First-principles data

With HSE06, we obtain for KInCl3 (#146) ((0001) in-plane biaxial strain of +0.5%) a computed band gap of 3.1 eV.
Calculations on tin sesquioxide (#14) (cell parameters taken from Pb2O3) with ωB97X yield a computed band gap of 6.4 eV.